Computed values

compound	symmetry	system	method	result
TiNiSi2	Cmcm	-	RPA@r²SCAN	formation energy from the elements -0.45 eV per atom
Pt6Ag2Zn	Fmmm	+3.6% biaxial strain in the (001) plane, other dimensions held	HISS	DOS within ~0.2 eV of E_F 0.455 states/eV per atom; elastic strain energy 51.09 meV/atom; average in-plane normal stress (+ tensile, − compressive) 13.30 GPa